Computed values

compound & symmetry & case & theory & remark & result \\
\hline
SrCaPtAu & F-43m & - & HSE06 hybrid DFT & - & frequency of the lowest Γ-point optical mode (negative values denote imaginary frequencies) 44.98 cm⁻¹ \\
Zr2SnS5Se & P3m1 & P = 3 GPa & r2SCAN+rVV10 & - & V/N 21.7 Å^3/atom \\
SiGeN2O & P1 & (001) in-plane biaxial strain of -0.75% & HSE06 hybrid DFT & - & calculated direct band gap 5.498 eV; energy difference ΔE with respect to the unstrained lattice 1.079 meV/atom; average in-plane stress (tensile positive) -1.880 GPa \\
Sc2In3Ga3N8 & P3m1 & - & DFT (PBEsol) & doubtful & average ε∞ 7.454; direction-averaged lattice contribution to the thermal conductivity at 300 K 37.61 W/(m·K); lattice thermal conductivity κ⊥ (normal to c) at 300 K 49.08 W/(m·K); lattice thermal conductivity in the c direction at 300 K 14.68 W/(m·K); mean phonon thermal conductivity κph at 300 K, excluding phonon-isotope scattering 38.75 W/(m·K); static refractive index n(0) averaged over directions 2.730 \\
L12 TiCo3 & - & - & r2SCAN+SOC & doubtful & magnetic moment 0.70 μB/atom \\
Ni6BSn2 & Fm-3m & - & PET-OMat-S (machine-learned potential) & - & V/N 12.2 Å^3/atom \\
Pb2Zn5S5Te2 & R3m & - & r2SCAN meta-GGA & - & volumetric mass density 5.295 g/cm^3; mean nearest-neighbour distance 2.476 Å; unit cell dimension a 4.042 Å; unit-cell edge length c 76.93 Å; mean bond length between the Pb site and its 4 nearest neighbours 2.855 Å \\
MgIn2SnO6 & R3 & [1-100] axis strained uniaxially by -0.5% & DFT (PBEsol) & - & V/N 12.0 Å^3/atom \\